Computed values

Q: What does TASK give for lithium strontium bismuth oxide (LiSr₄Bi₃O₁₂) in Im3̄m (remark: doubtful)?
A: The orientationally averaged effective hole mass (harmonic average) is 1.290 m₀.

Q: What does LDA give for a neutral Mo-on-Te antisite in Mo2S3Te in C2/m (24-atom cell, from the pure elements) (remark: doubtful: it includes the strain energy of another functional's geometry)?
A: The formation enthalpy is 4.75 eV.

Task: estimate the r2SCAN+rVV10 result for NbWV2S8 in P3m1.
Answer: density of electronic states g(E) within roughly 0.4 eV on either side of the Fermi level 0.256 states/eV per atom, spin polarization ratio near the Fermi energy -40.23 % and highest spin magnetic moment among all atomic sites 0.970 μ_B

Q: What does PBEsol give for a slab model of the (100) surface of Rh₆CoPt₂ intermetallic (thickness: approx. 11 Å, indexing: ordered cell, substitution: Cu for outermost Rh)?
A: The net magnetization is 0.28 μB per atom.

Q: What does PET-MAD-S 1.6 (machine-learned potential) give for Pb₃STeSe in C2?
A: The alloy formation enthalpy from the C2/m parent compounds Pb₃SSe₂ and Pb₃STe₂ is 11.73 meV/atom.

Task: estimate the HSE06@PBE result for a neutral Mg vacancy (6-fold site) in Mg2SiGeO6 in P1 (30-atom cell).
Answer: calculated largest gap near E_F 2.481 eV and calculated HOMO-LUMO gap 2.481 eV

Task: estimate the r2SCAN result for ZrTiFe₂ intermetallic in P4/mmm.
Answer: formation energy per atom -0.07 eV per atom

Q: What does HSE06 give for the (100) surface of PtCu₃ intermetallic in I4/mmm (5.6 Å slab)?
A: The vacuum work function is 4.70 eV.

Task: estimate the SOGGA result for a neutral calcium self-interstitial in CaPd₂Sn intermetallic in P6₃/mmc (32-atom host supercell, chemical potentials taken from the elemental phases) (remark: doubtful: it includes the strain energy of another functional's geometry).
Answer: formation enthalpy -0.06 eV

Q: What does mBEEF give for the (100) surface of Zr₄PtGa intermetallic in I422 (13.3 Å slab)?
A: The density of electronic states g(E) within roughly 0.2 eV on either side of the Fermi level is 1.119 states/eV per atom.

Q: What does PBEsol give for a (112̄0)-oriented delta-Pd₂Al₃ surface (8.4 Å slab) (remark: doubtful: the k-mesh, or the interpolation on it, may be too coarse)?
A: The density of electronic states g(E) within roughly 0.2 eV on either side of the Fermi level is 0.391 states/eV per atom.

Q: What does PBEsol give for a nickel-on-ruthenium substitution (site 3 of 7) in Ru₇Ir₅ intermetallic in P3m1 (4.76% Ni-doped)?
A: The density of electronic states g(E) within roughly 0.4 eV on either side of the Fermi level is 0.889 states/eV per atom.

Task: estimate the OFR2 result for a neutral indium vacancy (site 3 of 5) in indium aluminum antimonide (In₅Al₃Sb₈) in Pm (32-atom host supercell, chemical potentials taken from the elemental phases) (remark: doubtful: it includes the strain energy of another functional's geometry).
Answer: formation enthalpy 2.64 eV

Task: estimate the SG4 result for a neutral Ga-on-In antisite (site 3 of 3) in In3Ga5Sb8 in Pmm2 (32-atom cell, from the pure elements).
Answer: formation enthalpy -0.18 eV

Q: What does HSE06 give for the (010) surface of francium thallium iodide (Fr₂Tl₃I₅) in C2/m (10.1 Å slab)?
A: The electron affinity χ is 1.61 eV.

Q: What does r2SCAN give for I substituting for Te (site 1 of 5) in CdHg5SeTe5 in P1 (1 in 10)?
A: The substitutional energy is -0.05 eV.

Task: estimate the HSE06 result for Li₂CuPS₄ in Aem2.
Answer: formation energy per atom -0.82 eV per atom

Q: What does r2SCAN+D3(BJ)-ATM give for a neutral Sc vacancy (site 1 of 5) in Y3Sc5N8 in Pm (32-atom cell, from the pure elements)?
A: The formation enthalpy is 10.69 eV.

Task: estimate the r2SCAN result for a zirconium-on-platinum substitution in platinum telluride (PtTe) in R3̄m (substituted fraction x = 1/14) (remark: doubtful: it includes the strain energy of another functional's geometry).
Answer: substitutional energy -0.96 eV

Q: What does GAM give for YSc₃Ni₄ intermetallic in R3̄m?
A: The density of electronic states g(E) within roughly 0.2 eV on either side of the Fermi level is 0.689 states/eV per atom.

Task: estimate the r2SCAN result for Ga substituting for Te in TeO3 in R-3c (1 in 8).
Answer: unit cell dimension a 4.929 Å, c-axis length 13.22 Å, avg. dopant–NN distance (6 neighbors) 1.945 Å and ΔV/V (per-atom volumes) 0.450 %

Q: What does HISS give for the (010) surface of NiAu5In4 in C2/m (8.0 Å film) (remark: doubtful: it includes the strain energy of another functional's geometry)?
A: The γ_surf is 0.74 J/m².

Q: What does SG4 give for BaPt₂Cu₃ intermetallic in P6/mmm?
A: The mean atomic volume is 17.3 A^3/atom.

Q: What does SevenNet-0 (machine-learned potential) give for Ir substituting for Li in ilmenite-type LiNbO3 in R-3 (1 in 8)?
A: The substitutional energy is 5.04 eV.